Calculated properties

PBEsol predicts that Ruddlesden-Popper Sr4Ti3O10 ((001) film at +3% biaxial strain, space group Aea2) (remark: not checked against measurements; the Ruddlesden-Popper cell can't hold tilts that may lower it) has a strain energy relative to the unstrained cell of 243.5 meV per formula unit and an average biaxial stress (+ tensile, − compressive) of 5.2 GPa. PBEsol predicts that perovskite-phase BaZrO3 ((110) film at 0% biaxial strain, space group P-1) (remark: not checked against measurements; its symmetry isn't settled) has a strain energy relative to the unstrained cell of 0.2 meV per formula unit and an average biaxial stress (+ tensile, − compressive) of 0.1 GPa. LDA gives perovskite SrTiO3 with 1 La for Sr and 1 Al for Ti in 4 formula units (lowest arrangement found, (111) film at -2% biaxial strain, space group P1) (remark: not checked against measurements; for one orientation of the dopants) a strain energy relative to the unstrained cell of 59.2 meV per formula unit and an average biaxial stress (+ tensile, − compressive) of -8.6 GPa. PBEsol gives the rutile phase of TiO2 ((110) film strained 50% of the way to the lattice of WO2, space group Imma) (remark: not checked against measurements) a strain energy relative to the unstrained cell of 44.7 meV per formula unit, an average biaxial stress (+ tensile, − compressive) of -2.7 GPa, an in-plane misfit strain from the basal lattice constant (tensile positive) of 3.23 % and an εin-plane imposed through lattice constant c (tensile strain positive) of -2.90 %. LDA gives perovskite-phase SrTiO3 ((111) film at -3% biaxial strain, space group C2/m) (remark: not checked against measurements) a strain energy relative to the unstrained cell of 124.8 meV per formula unit and an average biaxial stress (+ tensile, − compressive) of -12.2 GPa. r²SCAN+rVV10 gives Ti-site-substituted SrTiO3 in the perovskite structure (1 Hf per 4 f.u.) ((001) film at +3% biaxial strain, space group P2) (remark: not checked against measurements; for one orientation of the dopants) a strain energy relative to the unstrained cell of 91.5 meV per formula unit and an average biaxial stress (+ tensile, − compressive) of 6.5 GPa. PBEsol predicts that TiO2:La (rutile, 2 La_Ti + 1 V_O in 8 f.u.) (lowest arrangement found, (101) film clamped to the lattice of MoO2, space group P1) (remark: not checked against measurements; the rutile cell is probably only metastable; the rutile cell is partly reconstructed; for one orientation of the dopants) has a strain energy relative to the unstrained cell of 84.6 meV per formula unit, an average biaxial stress (+ tensile, − compressive) of -6.9 GPa, an in-plane misfit strain from the basal lattice constant (tensile positive) of -4.26 % and an εin-plane imposed through lattice constant c (tensile strain positive) of -7.90 %. r²SCAN+rVV10 gives rutile-phase TiO2 with 1 substitutional Ge on the Ti sublattice per 8-formula-unit supercell ((101) film clamped to the lattice of MoO2, space group P1) (remark: not checked against measurements) a strain energy relative to the unstrained cell of 125.0 meV per formula unit, an average biaxial stress (+ tensile, − compressive) of 11.6 GPa, an in-plane misfit strain from the basal lattice constant (tensile positive) of 6.22 % and an εin-plane imposed through lattice constant c (tensile strain positive) of -5.57 %.